Simulation summary

* CaBi₂TiO₆ (R3): r²SCAN rms displacement of Ca along c at 298 K 0.089 Å, rms thermal displacement of Ca atoms normal to the c axis at 298 K 0.094 Å, rms displacement of Bi along c at 298 K 0.090 Å, rms thermal displacement of Bi atoms normal to the c axis at 298 K 0.102 Å, rms displacement of Ti along c at 298 K 0.086 Å, rms thermal displacement of Ti atoms normal to the c axis at 298 K 0.078 Å
* hexagonal barium aluminate (P6₃), O monovacancy, Wyckoff position 6c at (0.18, 0.68, 0.74), growth conditions giving the defect its lowest formation energy: r2SCAN with HSE06 band edges (remark: further charges may be stable) defect formation energy ΔHD,q (q = +1, EF = EV) -2.55 eV, defect formation energy ΔHD,q (q = 0, EF = EV) 0.83 eV
* RhPd₁₄In (Amm2): r2SCAN with spin–orbit coupling Rh orbital moment for magnetization along the b axis 0.102 μB, Rh orbital magnetic moment (spin quantization axis along c) 0.098 μB
* NaAg₂IrCl₈ (P2/m): r2SCAN+rVV10 EFG asymmetry (Ag) 0.34
* Sr2Zn2As3 (C2/m), electrons: r2SCAN with spin–orbit coupling (remark: The undoped crystal's own electrons and holes change the coefficient by 10 μV/K or more up to 10¹⁹ per cm³ at 600 K and up to 10²⁰ at 900 K, and the second set's often at heavier doping and lower temperature too. Those values hang on the gap, and on giving electrons and holes the same relaxation time. r2SCAN usually makes a gap too narrow. HSE06 gives these bands a gap of 0.65 eV) thermopower at 900 K for a doping level of 1e+18 cm⁻³ -2 μV/K
* Rb₃BiF₇ (Cm): r2SCAN shifted to the HSE06 gap n∞ 1.58, optical dielectric constant 2.49, RI at 589 nm 1.51, long-wavelength birefringence 0.068, birefringence at a wavelength of 589 nm 0.023, energy at which direct absorption first reaches 1 per micrometre 1.50 eV
* glassy O₀.₆In₀.₄, N-on-O substitution, avg. over sites: r²SCAN (remark: the same calculation in HSE06 failed its lab check; a learned potential made the glass) (+/0) charge transition level above the VBM 0.86 eV, (0/−) charge transition level above the VBM 0.92 eV, (+/−) charge transition level above the VBM 0.89 eV
* rhombohedral GeSb₂Te₄ (0001) on tetragonal HgI₂ (001): r2SCAN+rVV10 with HSE06 band edges (remark: this method missed its lab check) barrier height for electrons going from HgI₂ to GeSb₂Te₄ -0.09 eV
* Al₄SiO₈ (C2/m), Al interstitial: r2SCAN with HSE06 band edges (3+/+) charge transition level above the VBM 3.17 eV, (3+/+) charge transition level below the CBM 3.46 eV
* BaIr₂Zn₅ (Immm): r²SCAN unsigned quadrupole coupling constant (QCC) of Ir 78.5 MHz, highest nuclear quadrupole resonance frequency of iridium 42.9 MHz
* MgAu₃ (P6₃/mmc), 197Au Mössbauer resonance: r²SCAN Au Mössbauer ΔEQ -0.75 mm/s, EFG Vzz (Au) -6.37 ×10²¹ V/m², EFG asymmetry (Au) 0.86
* LaCuO2 (P63/mmc), holes: HSE06 with spin–orbit coupling thermopower at 600 K for a doping level of 1e+18 cm⁻³ 828 μV/K, thermopower at 600 K for a doping level of 1e+19 cm⁻³ 629 μV/K, thermopower at 600 K for a doping level of 1e+20 cm⁻³ 431 μV/K, thermopower at 600 K for a doping level of 1e+21 cm⁻³ 233 μV/K
* Ba₆Pd₂Ge (Fmmm): r2SCAN+rVV10 maximum ρλ over the transport axes 197 ×10⁻¹⁶ Ω m²
* Sc₄Rh₂AuIn (R-3m), 197Au Mössbauer resonance: r²SCAN Au Mössbauer ΔEQ 0.38 mm/s, EFG Vzz (Au) 3.57 ×10²¹ V/m², EFG asymmetry (Au) 0.00
* InP–a-BaO interface: r²SCAN (remark: a learned potential made the glass; this method failed its lab check) density of the dielectric 5.281 g/cm³, gate dielectric optical permittivity ε_opt 3.736
* InHfS2 (R-3m): r²SCAN VLT (10 nm film) 65 %
* Y₅Ir₂Ge (I4/mcm), 193Ir Mössbauer resonance: r²SCAN Ir Mössbauer ΔEQ -2.91 mm/s, EFG Vzz (Ir) -18.3 ×10²¹ V/m², EFG asymmetry (Ir) 0.44
* HfFeCo (Imma): r2SCAN with spin–orbit coupling magnetic anisotropy constant K 0.31 MJ/m³, magnetocrystalline energy 0.041 meV per magnetic atom, anisotropy field 0.96 T, dimensionless magnetic hardness (κ) 0.77, theoretical (BH)_max 130 kJ/m³
* Zr₄FePt (I422): r²SCAN EFG Vzz (Pt) -9.53 ×10²¹ V/m², EFG asymmetry (Pt) 0.00
* Li₂TlTmCl₆ (R-3): HSE06 (remark: 4f levels left out) computed E_gap with SO coupling 5.14 eV, computed spin-orbit-corrected direct band-gap energy 5.43 eV
* Y₃WB₇ (Cmcm), negative charge carriers (e⁻): HSE06 with spin–orbit coupling (PF/τ)_max (300 K) 9.3 ×10¹⁰ W/(m K² s)
* CuClF₁₀ (P2₁/c): r2SCAN+rVV10 shifted to the HSE06 gap RI at 589 nm 2.56
* inverse spinel zinc orthostannate (Imma), Zn interstitial, in the growth limit that most favours this defect: r2SCAN with HSE06 band edges (remark: further charges may be stable) formation energy (EF = Eg/2) -0.23 eV
* In3AlSb4 (I-42m), interstitial H: HSE06 (+/−) charge transition level above the VBM 0.53 eV, (+/−) charge transition level below the CBM 0.30 eV